polar orthorhombic (Pca21) Hf0.5Zr0.5O2 with Al on 6.25% of the cation sites and F on 3.12% of the anion sites (cell and ions relaxed to zero stress, single Hf15Zr15Al2O62F2 SQS cell, single-domain state, 1 along the long axis, 3 along P measured from the fluorite phase) was studied in DFT (PBEsol) (remark: not checked against measurements), where its piezoelectric coefficient d33 equals -1.8 pm/V, its piezoelectric coefficient d31 equals -4.8 pm/V, its piezoelectric coefficient d32 equals -2.2 pm/V, its piezoelectric coefficient d15 equals -5.1 pm/V, its piezoelectric coefficient d24 equals 8.0 pm/V and its effective piezoelectric coefficient d33,f of a clamped film along c equals -3.85 pm/V. Within hybrid DFT (HSE06), polar orthorhombic (Pca21) HfO2 with Ba on 3.12% of the cation sites and Ta on 6.25% of the cation sites (stress-free, one quasi-random Hf29Ta2BaO64 cell, single domain, axis 1 the long one and 3 along the polarization as counted from fluorite) (remark: not checked against measurements) is found to have a piezoelectric coefficient d33 of -1.8 pm/V, a piezoelectric coefficient d31 of -5.7 pm/V, a piezoelectric coefficient d32 of -1.2 pm/V, a piezoelectric coefficient d15 of -3.5 pm/V, a piezoelectric coefficient d24 of 6.8 pm/V and an effective piezoelectric coefficient d33,f of a clamped film along c of -3.66 pm/V. wurtzite ZnS doped with 33.3% Cd on the cation sites (cell and ions relaxed to zero stress, one Zn32Cd16S48 SQS cell, single ferroelectric domain) was studied in DFT-LDA (remark: not checked against measurements), where its piezoelectric coefficient d33 equals 3.8 pm/V, its piezoelectric coefficient d31 equals -2.2 pm/V, its piezoelectric coefficient d15 equals -6.0 pm/V and its effective piezoelectric coefficient d33,f of a clamped film along c equals 2.14 pm/V.